Computed values

r²SCAN predicts that MgCdIn4S8 (R3m) has a hole effective mass in the ab plane of 1.8 m_e and a m_h* (∥ c) of 1.8 m_e.